r2SCAN gives trigonal GaAl3As2Sb2 (P3m1) a ΔH_f of -0.36 eV/atom. r2SCAN gives Ag substituting for Si in monoclinic Cu2SiS3 (Cc) (substituted fraction x = 1/6) a lattice parameter a of 6.350 Å, a b-axis length of 11.12 Å, a unit-cell parameter c of 6.374 Å, an average nearest-neighbor distance at the 4-coordinate dopant site of 2.443 Å and a lattice volume change on a per-atom basis of 1.840 %. HSEsol predicts that a (001) slab of orthorhombic Fe4Co (Fmmm) (film thickness 9.9 Å) has an average DOS within approximately ±0.2 eV of the Fermi level of 0.466 states/eV per atom, a spin polarisation near the Fermi level of -50.58 % and a largest on-site spin moment of 3.111 μ_B. HSE06 gives rhombohedral ScAl3Te6 (R3) (remark: doubtful: it includes the strain energy of another functional's geometry) a mixing energy relative to Sc2Te3 and Al2Te3 in the R-3 structure of 30.60 meV/atom. N12 predicts that a (10-10) slab of trigonal V3Mo2Cr4 (P-3m1) (film thickness 7.2 Å) (remark: doubtful: it includes the strain energy of another functional's geometry) has a surface energy γ of 3.50 J/m2. PBEsol gives Au substituting for Pd (site 1 of 3) in Pd4Ni2Ge2Si (Amm2) (1 in 16) an energy of substitution of 0.93 eV. r2SCAN gives Ba2PI (R-3m) a V/N of 40.8 Å^3/atom. PET-OMat-S (machine-learned potential) gives a (101) slab of tetragonal RhCo4 (I4/mmm) (film thickness 10.1 Å) a surface energy γ of 2.33 J/m2. HSE12 gives a (0001) surface slab of TaNi3 (≈13 Å thick, Ni → Co substitution at the outermost Ni sites) a magnetization M of 0.23 Bohr magnetons per atom. r2SCAN predicts that Cl substituting for S (4-fold site) in monoclinic CaBiS2Br (C2/m) (substituted fraction x = 1/12) has a lattice parameter a of 13.29 Å, a b-axis length of 4.173 Å, a unit-cell parameter c of 10.11 Å, an average nearest-neighbor distance at the 4-coordinate dopant site of 2.929 Å and a lattice volume change on a per-atom basis of 1.510 %. PBEsol gives trigonal Pb4Cd2Se5Te (P-3m1) a lowest zone-center optical phonon frequency (negative if imaginary) of 28.77 1/cm. r2SCAN gives a neutral Mo-on-Al antisite in Sr3Al2MoO9 (P-3m1) (45-atom cell) (remark: doubtful) a largest on-site spin moment of 0.731 μ_B.